Simulation summary

YGeS3 (P2_1/c) by r2SCAN shifted to the HSE06 gap -> static refractive index n(0) 2.55, clamped-ion dielectric permittivity ε(∞) 6.49, real part of the complex refractive index at 589 nm 2.71, double refraction at long wavelengths 0.028, double refraction for 589 nm light 0.026, reciprocal dispersive power 12
Rb3CdNp2O9 (P-3m1) by r2SCAN shifted to the HSE06 gap -> static refractive index n(0) 2.10, clamped-ion dielectric permittivity ε(∞) 4.39, real part of the complex refractive index at 589 nm 2.17, double refraction at long wavelengths 0.015, double refraction for 589 nm light 0.019, direct-transition absorption onset at α = 1 × 10⁴ cm⁻¹ 3.72 eV
TlAuCl2F2 (C2/c) by r2SCAN+rVV10 shifted to the HSE06 gap -> static refractive index n(0) 2.00, clamped-ion dielectric permittivity ε(∞) 4.01, real part of the complex refractive index at 589 nm 2.11, double refraction at long wavelengths 0.109, double refraction for 589 nm light 0.148, direct-transition absorption onset at α = 1 × 10⁴ cm⁻¹ 2.60 eV
NdCuS2 (P2_1/c) by r2SCAN shifted to the HSE06 gap -> static refractive index n(0) 2.80, clamped-ion dielectric permittivity ε(∞) 7.82, real part of the complex refractive index at 589 nm 3.17, double refraction at long wavelengths 0.108, double refraction for 589 nm light 0.223, direct-transition absorption onset at α = 1 × 10⁴ cm⁻¹ 2.13 eV
NaNbN2 (R-3m) by r2SCAN shifted to the HSE06 gap -> static refractive index n(0) 2.94, clamped-ion dielectric permittivity ε(∞) 8.62, real part of the complex refractive index at 589 nm 3.55, double refraction at long wavelengths 0.752, double refraction for 589 nm light 1.304, direct-transition absorption onset at α = 1 × 10⁴ cm⁻¹ 2.22 eV
KIn(SeO4)2 (R-3) by r2SCAN shifted to the HSE06 gap -> static refractive index n(0) 1.70, clamped-ion dielectric permittivity ε(∞) 2.90, real part of the complex refractive index at 589 nm 1.72, double refraction at long wavelengths 0.010, double refraction for 589 nm light 0.010, reciprocal dispersive power 47
Rb2CeAs2O6 (P-3m1) by r2SCAN shifted to the HSE06 gap -> static refractive index n(0) 1.86, clamped-ion dielectric permittivity ε(∞) 3.44, real part of the complex refractive index at 589 nm 1.95, double refraction at long wavelengths 0.165, double refraction for 589 nm light 0.211, reciprocal dispersive power 9.3
YScI6 (C2) by r2SCAN+rVV10 shifted to the HSE06 gap -> static refractive index n(0) 2.14, clamped-ion dielectric permittivity ε(∞) 4.59, real part of the complex refractive index at 589 nm 2.26, double refraction at long wavelengths 0.046, double refraction for 589 nm light 0.066, reciprocal dispersive power 12